Q: What does r²SCAN give for a Zn atom (bonded to 4 O; 3.88 Å from the defect) at an O vacancy holding one H (charge +1; as H on metal; the missing O was bonded to 1 Ga and 3 Zn; nearest metals Ga at 1.8 Å, Zn at 1.9 Å, Zn at 2.9 Å, Zn at 3.1 Å and Ga at 3.3 Å) in a-InGaZnO4 cooled at a rate of 3 × 10¹² K/s (remark: such values missed their lab check; a learned potential made the glass; includes a lasting rearrangement of the glass)?
A: The quadrupole coupling C_Q of ⁶⁷Zn is 19.3 MHz and the field-gradient asymmetry η is 0.49.

Q: What does r2SCAN+rVV10 give for an uncharged 180° domain wall in an SnS-type monolayer of SnS (at +2% strain along the armchair axis with the other axis held, started on a row with an upper metal, two walls per 6 cells) (remark: not checked against measurements; the wall may be at a saddle, and functionals differ widely)?
A: The wall energy (negative if stripes are preferred) is 71.40 meV/Å and the peak polar displacement between the walls as a share of the uniform layer's is 1.

Q: What does r2SCAN+rVV10 give for a surface O atom (bonded to H and Si, and to Zn of the adsorbate; 0.1 Å below the adsorbate-free surface's top heavy atom) beside the adsorbed product of the step Zn-O-H* + Hf(NMe2)4 → Zn-O-Hf(NMe2)3* + HNMe2 (earlier: ZnMe2 binds at O-H and loses Me as CH4, then H2O replaces the grafted group's Me with OH, releasing CH4) on α-cristobalite SiO2(101) with 4.9 single silanols per nm² (coverage 0.61 per nm²) (remark: the product may have lower forms)?
A: The bond length O-H is 0.97 Å, the bond length O-Si is 1.66 Å and the bond length O-Zn (to the adsorbate) is 2.17 Å.

Q: What does ωB97M-V//ωB97X-D3(BJ) give for the gas-phase dissociation V(NEtMe)4⁺ → V(NEtMe)3 + NEtMe⁺ (rearranged) (remark: not checked against measurements)?
A: The dissociation energy at 0 K is 2.03 eV.

Task: estimate the rev-vdW-DF2//r2SCAN+rVV10 result for the reaction O-H* + MoOF4 → O-MoF4(OH)* on TiN(111) with θ(O) = 1 at the next N sites and θ(H) = 1/3 on top of the O (cell footprint 0.93 nm²) (remark: r2SCAN+rVV10 missed its lab check on barriers).
Answer: transition-state energy (relative to the separated reactants) -0.93 eV

Task: estimate the r2SCAN+rVV10 result for MoO2Br2 adsorbed on bare C54-TiSi2(001) (1.57 nm² cell) (remark: includes a rearrangement of the surface; the slab has a lower form).
Answer: shortest distance from the molecule's O to the surface's Ti 1.84 Å, shortest distance from the molecule's Mo to the surface's Si 2.46 Å, shortest distance from the molecule's Br to the surface's Ti 2.77 Å, elongation of the molecule's most stretched Mo-O bond on adsorption 15 % and net Bader charge of the adsorbed molecule -2.08 e

Task: estimate the PBE0-D3(BJ)//ωB97X-D3(BJ) result for the gas-phase dissociative electron attachment e⁻ + InMe(NMe2) → InMe + NMe2⁻ (remark: not checked against measurements).
Answer: thermochemical threshold energy at 0 K 0.62 eV

Task: estimate the ωB97M-V//PBE0-D3(BJ) result for the gas-phase reaction Cr(acac)3 + NH3 → Cr(NH2)(acac)2 + Hacac (acac: acetylacetonato) (remark: not checked against measurements; the saddle lies below the separated products; the barrier from the reactants' complex may be much higher).
Answer: activation enthalpy at 298 K (one step, from separated reactants) 130.3 kJ/mol, Gibbs energy of activation at 298 K and 1 bar (one step, from separated reactants) 170 kJ/mol, Gibbs energy of activation at 500 K and 1 bar (one step, from separated reactants) 198 kJ/mol and Gibbs energy of activation at 700 K and 1 bar (one step, from separated reactants) 225 kJ/mol